Compound; Symmetry; Method; Remark; Formation energy [eV/atom]
TiV2C2; #71; r2SCAN meta-GGA; -; -0.78
Ta2W2Re; #107; MS-B86bl; doubtful: it includes the strain energy of another functional's geometry; -0.18
Zr3Nb2WN6; #156; vdW-DF2; -; -1.12
NbRhCo2Ni2; #44; DFT (PBEsol); -; -0.20
Au2AgPd2Sn; #115; DFT-LDA; doubtful: it includes the strain energy of another functional's geometry; 0.15
K2PdH6; Fm-3m; r2SCAN meta-GGA; -; -0.29
SrCd2SnSi; #107; DFT (PBEsol); -; -0.27
HfNi6Ga; #123; PET-OMat-S (machine-learned potential); -; -0.42